First-principles data

We ran r²SCAN+rVV10 with HSE06 band edges on tetragonal YSi₂(001)/tetragonal CuAlSe₂(110) (remark: this method failed a lab check: a barrier's change between two metals on one substrate) and found that its n-SBH is 1.38 eV and its p-SBH is 0.926 eV.

We ran r²SCAN+rVV10 on Cu(111) on anti-CdI2-structured Nb₂C(011̄1) and found that its work of interfacial separation per unit area is 3.26 J m-2, its work of adhesion (capped at twice the metal surface energy) is 3.26 J m-2, its Young's contact angle is 40.5 deg and its film–substrate separation is 2.13 angstrom.

When an orthorhombic Si₂CN₄(100)/orthorhombic BeSiN₂(010) heterostructure is calculated with r²SCAN+rVV10 with HSE06 band edges, the valence-band edge of the film above that of the substrate is -0.482 eV and the conduction-band edge of the film above that of the substrate is -1.22 eV.

We ran r²SCAN with hybrid band edges on the GaN/a-Y₀.₈Si₀.₂O₁.₆ interface (remark: a learned potential made the glass) and found that its hole barrier height is 0.941 eV.